DFT results

Calculations on Y2PtIn [P4/mmm] with r2SCAN yield an average DOS within approximately ±0.2 eV of the Fermi level of 0.555 states/eV per atom, a Drude plasma energy ħω_p averaged over directions of 4.522 eV, a basal-plane Drude plasma energy ħω_p of 4.762 eV, a bare c-axis plasma frequency ω$_{p}$,c of 4.000 eV, a bulk resistivity × MFP, directional mean of 15.00 10⁻¹⁶ Ω m² and a ρλ perpendicular to the c-axis of 13.60 10⁻¹⁶ Ω m².
With optB86b-vdW, we obtain for orthorhombic ZrTa$_{3}$B$_{4}$ [#25] an average DOS within approximately ±0.2 eV of the Fermi level of 0.231 states/eV per atom.
With r2SCAN+rVV10, we obtain for tetragonal Ca$_{2}$PtN$_{2}$ [#139] an average DOS within approximately ±0.2 eV of the Fermi level of 0.764 states/eV per atom.
Calculations on 4H-elemental silver [#194] (uniaxially strained by +1.2% along [11$\bar{2}$0]) with LDA yield an average DOS within approximately ±0.2 eV of the Fermi level of 0.267 states/eV per atom, a mean Fermi velocity ⟨v$_{F}$⟩ of 13.62 10⁵ m/s, a strain energy of 0.765 meV per atom and a longitudinal stress in uniaxial tension (+) or compression (−) of 1.292 GPa.
Calculations on tetragonal NbVPd$_{2}$ [#123] (lattice fixed to that of TaNbPd$_{2}$) with r2SCAN+SOC yield an average DOS within approximately ±0.2 eV of the Fermi level of 0.974 states/eV per atom and a mean Fermi velocity ⟨v$_{F}$⟩ of 3.736 10⁵ m/s.
With r2SCAN, we obtain for MgSn5 [P-62m] an average DOS within approximately ±0.2 eV of the Fermi level of 0.494 states/eV per atom.
Calculations on rhombohedral Ag$_{4}$CaBi$_{2}$ [#166] with TM yield an average DOS within approximately ±0.2 eV of the Fermi level of 0.192 states/eV per atom.
With HSE06, we obtain for tetragonal La$_{4}$SnSe$_{3}$ [#139] (uniaxially strained by -0.8% along [100]) an average DOS within approximately ±0.2 eV of the Fermi level of 0.343 states/eV per atom, a strain energy of 0.954 meV per atom and a longitudinal stress in uniaxial tension (+) or compression (−) of -1.276 GPa.
With LDA, we obtain for tetragonal ordered SrMg$_{0.5}$Zn$_{0.5}$ [#123] (+1.12% [100]/[001] shear strain) an average DOS within approximately ±0.2 eV of the Fermi level of 0.766 states/eV per atom and a mean Fermi velocity ⟨v$_{F}$⟩ of 4.187 10⁵ m/s.
Calculations on tetragonal Ni$_{4}$BP [#123] with LDA yield an average DOS within approximately ±0.2 eV of the Fermi level of 0.459 states/eV per atom.
With AM05+SOC, we obtain for tetragonal Co$_{2}$PdAl$_{3}$ [#123] an average DOS within approximately ±0.2 eV of the Fermi level of 0.381 states/eV per atom.
With LAK, we obtain for orthorhombic WNi$_{2}$ [#71] an average DOS within approximately ±0.2 eV of the Fermi level of 0.550 states/eV per atom and a mean Fermi velocity ⟨v$_{F}$⟩ of 4.449 10⁵ m/s.
With OFR2, we obtain for tetragonal Ti$_{2}$NbSi$_{2}$ [#127] an average DOS within approximately ±0.2 eV of the Fermi level of 0.466 states/eV per atom.
With PBEsol, we obtain for AlSb [P63/mmc] (+2% biaxial strain in the (0001) plane) an average DOS within approximately ±0.2 eV of the Fermi level of 0.372 states/eV per atom, a mean Fermi velocity ⟨v$_{F}$⟩ of 8.443 10⁵ m/s and an average of the two in-plane principal stresses (tension taken as positive) of 1.269 GPa.
With r2SCAN, we obtain for cubic ordered Hf$_{0.25}$Ti$_{0.75}$C [#221] an average DOS within approximately ±0.2 eV of the Fermi level of 0.130 states/eV per atom.
With BEEF-vdW, we obtain for AlB3N3As [R3m] an average DOS within approximately ±0.2 eV of the Fermi level of 0.110 states/eV per atom.